Simulation summary

Compound & Functional & Mean density of states in a window of roughly ±0.2 eV centred on E$_F$ [states/eV per atom] & Mean Fermi velocity ⟨v$_F$⟩ [10⁵ m/s] \\
\hline
AuCu3-type ScPd$_3$ & LDA & 0.691 & 3.679 \\